Calculated properties

r²SCAN+rVV10 predicts that the etch step (*Ge)(*Si)Ge(OH)2 + H2O(g) → (*Ge)Ge(OH)3 + *SiH (H2O breaking the Ge-Si back bond; once the site has reacted with 1 H2O) on Si₀.₅Ge₀.₅(100)-(2×1):H (one H per dimer atom) (the Ge atom with initial neighbours O 1.79 Å, O 1.80 Å, Si 2.40 Å, Ge 2.44 Å, cleaving its 2.40 Å bond, 1.22 nm² slab cell) (remark: one random arrangement of the alloy; so low a frequency is only rough) has a lower limit for the imaginary reaction-coordinate frequency of the activated complex of 44 cm⁻¹.

binary-encounter-Bethe (BEB) theory on G0W0 levels//ωB97X-D3(BJ) predicts that gaseous Si(vinyl)2 (name: divinylsilicon) (remark: not checked against measurements) has a Maxwellian electron-impact ionization rate coefficient at T_e = 2 eV of 7.3e-16 m³/s, a Maxwellian electron-impact ionization rate coefficient at T_e = 3 eV of 4.7e-15 m³/s, a Maxwellian electron-impact ionization rate coefficient at T_e = 5 eV of 2.6e-14 m³/s and a Maxwellian electron-impact ionization rate coefficient at T_e = 10 eV of 1.2e-13 m³/s.

HSE06 on r²SCAN geometries gives a Zn atom (bonded to 4 O; 2.80 Å from the defect) at interstitial H (charge -1; as a hydroxyl; nearest metals Ga at 2.4 Å, Ga at 2.5 Å, Zn at 2.8 Å, Ga at 2.8 Å and Zn at 3.3 Å) in amorphous oxide of Ga and Zn in the atomic ratio 1:2 (remark: such values missed their lab check; a learned potential made the glass; it may ionize in a larger cell; metals trap two of the electrons, and in HSE06 such forms are almost never as stable as charge +1; includes a lasting rearrangement of the glass) a ⁶⁷Zn C_Q of -22.8 MHz.

HISS gives N on Si's site near the interface of pseudomorphic Si0.75Ge0.25 on Si(001) (0.3 Å into the Si from interface 1, at a site bonded to 4 Si) (remark: one site in one model; shallow levels aren't counted) a most stable defect charge state with the Fermi energy at the valence-band maximum of Si₀.₇₅Ge₀.₂₅ of 1 e and a thermodynamically stable charge state at E_F = E_CBM in Si₀.₇₅Ge₀.₂₅ of -1 e.

r²SCAN+rVV10 gives the reaction AlCl3(g) → AlCl2* + Cl* (dissociative adsorption; AlCl2 goes to the N atom and Cl to the Al atom) at two bonded surface atoms (bare Al and bare N) on clean AlN(112̄0) surface (slab area 1.07 nm² per cell) (remark: its k-points omit Γ, so the gap may be too wide) a calculated thin-slab band gap with surface states for the starting surface of 4.03 eV and a calculated band gap of the thin slab with adsorbed products (surface states included) of 3.53 eV.

r²SCAN+rVV10 gives layered hexagonal (held flat) AlN with Mg on 37.5% of the cation sites and W on 12.5% of the cation sites (stress-free, one quasi-random Al24Mg18W6N48 cell) (remark: the same calculation in HSE06 missed its lab check; a structure wasn't relaxed in its final electronic state; a structure has almost no gap, so the k-mesh may be too coarse) a calculated E_gap (counting any defect levels) of 0.00 eV.

r²SCAN molecular dynamics predicts that a recoiling Mo atom in MoS2 (2H polytype, bonded to 6 S, 150-atom cell at 0 K, at r2SCAN+rVV10's lattice, kicked about 3° off [0001], 48° from pointing at a bonded neighbour, on a line that passes 0.2 Å from the S atom 4.7 Å ahead) (remark: not checked against measurements; from the kinematics of one head-on collision with a free atom) has a lowest Xe ion impact energy that can deliver the threshold recoil for any residual damage of 15.4 eV and an electron beam energy threshold for any lasting displacement damage of 454 keV.

r²SCAN on HSE06 geometries predicts that F on O's site next to Si on Hf's site in HfSiO4 (I41/amd) (charge +2, spin 1/2, about C1 symmetry, nucleus: F with 1 Si at 1.64 Å and 1 Hf at 2.47 Å, part of the defect, 2.82 Å from the atom with the most spin) has a ∫(ρ↑ − ρ↓) dV over the atom's Voronoi cell of -0.001 electrons.

r²SCAN+rVV10//rev-vdW-DF2 gives I loss from SiF₂I* to give SiF₂* and I* on the Si-terminated (210) facet of HfSi (axis convention b < c < a) (remark: not checked against measurements) a ΔE_r (each adsorbed species calculated separately) of 0.04 eV.

PBE0-D3(BJ)//ωB97X-D3(BJ) predicts that gaseous Mo(SiF2I)I3 (remark: the singlet is spin-contaminated, so the true gap may be twice this) has a singlet–triplet gap (E_S − E_T) of 52.1 kJ/mol.

r²SCAN+rVV10 on rev-vdW-DF2 geometries predicts that an ordered monolayer of the phosphonic acid C10H6F17O3P (R-PO(OH)2 → RPO3H* + ½ H2, R = 1H,1H,2H,2H-perfluorodecyl) on pristine (111) facet of Al (2.42 × 10¹⁴ molecules/cm², 1 per cell) (remark: not checked against measurements) has a work function of the bare surface of 4.18 eV.

r²SCAN ΔSCF on HSE06 geometries gives a Si atom (bonded to 1 O at 1.67 Å, 1 C at 1.86 Å, 1 Si at 2.32 Å and 1 Ge at 2.33 Å; bonded to the added C; 0.7 Å into the Si0.75Ge0.25 from the Si0.75Ge0.25/SiO2 interface at the channel's upper face) at a Si dangling bond (backed by one Ge, one O and one Si) with added CH3 (charge 0; 0.2 Å into the amorphous SiO2 from the Si0.75Ge0.25/SiO2 interface at the channel's upper face) in a stack of HfO₂/SiO₂ on (001) Si₀.₇₅Ge₀.₂₅ coherently strained to silicon (remark: atoms' shifts narrowly missed their lab check; one small model of the interface; the alloy is an ordered stand-in; the frozen core made Si's shifts 12% too large in test molecules) a Si 2p BE shift (reference: mean line position inside defect-free Si₀.₇₅Ge₀.₂₅) of 0.94 eV.

binary-encounter-Bethe (BEB) theory on Hartree-Fock orbitals with an ωB97M-V threshold predicts that gaseous MoCl4(NMe2) (name: tetrachloro(dimethylamido)molybdenum) (remark: not checked against measurements) has a Maxwellian electron-impact ionization rate coefficient at T_e = 2 eV of 4.4e-16 m³/s and a Maxwellian electron-impact ionization rate coefficient at T_e = 3 eV of 4e-15 m³/s.

r²SCAN predicts that nickel monoaluminide (Pm3̄m, #221) (pure shear stress on the (112) plane in the [111̄] direction) (remark: past the first instability in r2SCAN) has an energy increase ΔE relative to the unsheared crystal at 14% shear strain of 50.0 meV per atom, an energy increase ΔE relative to the unsheared crystal at 17.5% shear strain of 80.6 meV per atom, an energy increase ΔE relative to the unsheared crystal at 21% shear strain of 118.1 meV per atom, an energy increase ΔE relative to the unsheared crystal at 24.5% shear strain of 161.6 meV per atom, an energy increase ΔE relative to the unsheared crystal at 28% shear strain of 208.9 meV per atom and an energy increase ΔE relative to the unsheared crystal at 31.5% shear strain of 257.4 meV per atom.

r²SCAN+rVV10 gives Sb adatom on a freestanding 1T-phase ZrS₂ monolayer (remark: a further charge may be stable) a preferred charge state when the Fermi level lies at the middle of the band gap of 1 e.

HSE06 at r²SCAN's lattice gives a Mg-for-Hf substitution neighboring a Si-for-Hf substitution in hafnium dioxide (Pca2₁, #29) (charge -2, C1 symmetry, local vibrational mode: the highest of 2, mainly a stretch of O-Si) (remark: its lab check passed, but had no case like this; the structure may be metastable in r2SCAN) a harmonic vibrational frequency of 854 cm⁻¹.

CCSD(T) with measured sublimation enthalpies predicts that the reaction Ir(hfac)(CO)2(g) + 5/3 O3(g) → Ir(s) + 5/2 CF2O(g) + 2 CO2(g) + 5/2 CO(g) + HF(g) (hfac: hexafluoroacetylacetonate) has a 298 K reaction enthalpy of -12.45 eV.

r²SCAN on r²SCAN+rVV10 geometries gives a wurtzite AlN (0001) slab model (space group P63mc, 7 cation layers, no substrate) (2×2 supercell, 3 × (OH⁻ on the +P face, H⁺ on the −P face), 1 La_Al per 33 Å² cell in the outermost +P cation layer) (remark: not checked against measurements; includes a lasting rearrangement of the host) a solution energy (taking up rock-salt LaN and giving off wurtzite AlN) of -1.806 eV per La.

HSE06 on r²SCAN geometries gives an O atom (bonded to 3 In and 1 Zn; 3.04 Å from the defect) at an O vacancy holding two H (charge 0; as two H on metals; the missing O was bonded to 3 In and 1 Ga; nearest metals Ga at 1.8 Å, In at 2.3 Å, In at 2.4 Å, In at 2.5 Å and In at 3.6 Å) in amorphous multicomponent oxide with In, Ga and Zn cations in a mole ratio of 10:1:1 (remark: such values missed their lab check; a learned potential made the glass; includes a lasting rearrangement of the glass) a ¹⁷O quadrupolar coupling constant C_Q of 3.44 MHz.

HSE gives an Y-for-Al substitution neighboring a vacant Al site in corundum (aluminium oxide) (charge 0, spin 1/2, about C1 symmetry, nucleus: Al with 6 O at 1.86 to 1.97 Å, part of the defect, 3.64 Å from the atom with the most spin) (remark: a lower, rearranged state exists) an e²qQ/h of ²⁷Al of 5.11 MHz, an asymmetry parameter η of 0.84 and a ∫(ρ↑ − ρ↓) dV over the atom's Voronoi cell of 0.000 electrons.

r²SCAN predicts that H trapped at a vacancy of Ta in Ta5N6 (P63/mcm) (the lowest of the inequivalent Ta sites, H next to 1 N, including the vacancy's formation, H taken from H2 gas, removed Ta referred to the pure element) (remark: not checked against measurements; the real crystal is probably full of vacancies, unlike this ideal one; a site further from the vacancy may bind it more) has an energy of solution ΔE_sol (ZPE not included) of 0.32 eV and a dissolution energy including zero-point vibrational energy of 0.48 eV.

HSE predicts that a Cu-for-Zn substitution neighboring an In-for-Zn substitution in wurtzite zinc(II) oxide (charge +1, spin 1/2, about C1 symmetry, nucleus: O with 4 Zn at 1.96 to 1.97 Å, 5.03 Å from the atom with the most spin) has a ¹⁷O HFC principal value A_ii (lowest in magnitude) of -0.67 MHz, an intermediate-magnitude principal value of the ¹⁷O hyperfine tensor of -0.67 MHz, an oxygen-17 hyperfine interaction tensor eigenvalue farthest from zero of -2.22 MHz and a core-polarization contribution to the ¹⁷O isotropic hyperfine coupling constant of 0.37 MHz.

r²SCAN molecular dynamics gives the recoil ejection of F from the surface of hydrogen-terminated silicon (110) surface (one H per topmost atom) after replacing 7.2 hydrogen atoms per square nanometer with fluorine (single recoil event of 7.181 eV, F knocked outward at 0° to the surface normal, starting 0.03 Å below the highest atom, 1 F-Si bond to the substrate, 1.25 nm² supercell at 0 K) a surface-normal KE of F (t = 6.55 fs) of 5.69 eV, a surface-normal KE of F (t = 14.22 fs) of 3.77 eV, a surface-normal KE of F (t = 23.14 fs) of 2.36 eV, a surface-normal KE of F (t = 33.64 fs) of 1.49 eV, a surface-normal KE of F (t = 48.64 fs) of 0.93 eV and a surface-normal KE of F (t = 66.64 fs) of 0.66 eV.

LDA gives (Nd, Al) co-substituted perovskite SrTiO₃ (3 Nd on Sr sites and 3 Al on Ti sites per 8 formula units) (single SQS, zero stress, space group P1, pseudocubic axes with a ≤ b ≤ c) (remark: the same calculation in PBEsol on the r2SCAN+rVV10 structure missed its lab check) an ε_∞ along a of 5.48, a high-frequency relative permittivity ε_∞ in the b direction of 5.57 and an optical-frequency dielectric constant for E ∥ c of 5.44.

ωB97M-V//ωB97X-D3(BJ) gives the gas-phase dissociation TiCl4(thf)⁻ → TiCl4⁻ + THF (thf: tetrahydrofuran) (remark: not checked against measurements; far from the other functionals) an E_diss at 0 K of 0.37 eV.

RPBE ΔSCF on r²SCAN+rVV10 geometries gives a C atom (bonded to 3 H and C; one of 4 alike) of intact adsorbed Hf(NEtMe)4 on bare cubic TaN(100), distorted (coverage 0.65 per nm²) (remark: not checked against measurements; the thin slab distorts; the surface is metastable, as it has a lower form; the slab is probably too thin, so it may be 0.4 eV off; the hole is probably overscreened in this small cell; a charge-transfer final state, so the main line may lie higher) a core-level C 1s binding-energy shift (relative to C bonded to 3 H and C in gaseous Hf(NEtMe)4, after adding the adsorbate-free surface's work function) of -0.54 eV.

r²SCAN gives Rh diffusion via vacancies in nickel monosilicide (Pnma, #62) (initial Rh substitution on the Si sublattice with an Si vacancy, most stable pair places Rh on a Ni site, setting b < a < c) (remark: this method missed its lab check; may not be converged with the cell's size; an upper bound) an activation energy of diffusion at a fixed vacancy concentration of 0.76 eV.

G0W0@ωB97X-D3(BJ)//ωB97X-D3(BJ) gives gaseous CoCl2(PMe3) (name: dichloro(trimethylphosphine)cobalt) (remark: not checked against measurements) a binding energy of occupied level 19 counted down from the HOMO, degenerate levels counted once of 13.0 eV, a binding energy of occupied level 20 counted down from the HOMO, degenerate levels counted once of 13.7 eV, a binding energy of occupied level 21 counted down from the HOMO, degenerate levels counted once of 13.8 eV, a binding energy of occupied level 22 counted down from the HOMO, degenerate levels counted once of 14.3 eV, a binding energy of occupied level 23 counted down from the HOMO, degenerate levels counted once of 14.4 eV and a binding energy of occupied level 24 counted down from the HOMO, degenerate levels counted once of 14.7 eV.

PBEsol on rescaled r²SCAN geometries predicts that an unsupported 0.22-nm-thick nanosheet with (110) faces, made of Ru₂Al₃ (I4/mmm, #139) (1-atom-thick layer) has a largest local magnetic moment on any atom of 0.92 Bohr magnetons, a minimum local magnetic moment (negative if antiparallel to the largest) of -0.92 Bohr magnetons and a net magnetic moment per 5-atom cell (sum of atomic moments) of 0.00 Bohr magnetons.

RPBE//rev-vdW-DF2 gives the reaction NiCp(NO)* → Ni(cyclo[CCHCHCHCH])(NO)* + H* on Si-terminated NiSi2(111) precovered with 7.8 H per nm² (cell cross-section 1.15 nm^2) (remark: the surface itself rearranges; the layer rearranges into a higher form than its reference, and a lower one may exist) a saddle-point energy with respect to the gaseous reactant of 2.63 eV.

LDA predicts that WS₂ (6L, AbA-BcB-AbA-BcB-CaC-AbA) (anion positions in capital letters, lowest atomic plane first) (remark: not checked against measurements) has a lattice constant a (taken from the isolated layer and kept fixed) of 3.131 Å, a ΔV (top vacuum − bottom vacuum) of -238.8 mV and an out-of-plane 2D polarization (positive upward) of -2.114 pC/m.

r²SCAN predicts that interstitial Au in Al₇BN₈ (Cm, #8) (ordered phase of the alloy) has a QTAIM charge of the Au atom with the defect in the +2 charge state of 0.16 e, a QTAIM charge of the Au atom with the defect in the +1 charge state of -0.11 e, a QTAIM charge of the Au atom with the defect in the -1 charge state of -1.02 e, a QTAIM charge of the Au atom with the defect in the -2 charge state of -0.85 e and a QTAIM charge of the Au atom with the defect in the -3 charge state of -0.95 e.